rhombohedral NiCoSi4 in No. 166, neutral V_Co, 24-atom supercell, elemental reference states
functional: r²SCAN
formation energy: 3.1 eV

tetragonal TiZr2HfN4 in No. 123, neutral Hf_Ti, 32-atom supercell, elemental reference states
functional: PET-OMAD-S (machine-learned potential)
formation energy: -0.2 eV

cubic Th3Na in No. 221, neutral V_Na, 32-atom host supercell, Na-rich regime
functional: r²SCAN
remark: doubtful
formation energy: 0.9 eV

monoclinic ordered Hf0.125Zr0.875N in No. 12, neutral V_Zr (site 1 of 4), 32-atom supercell, elemental reference states
functional: GGA-PBE
remark: doubtful
formation energy: 2.3 eV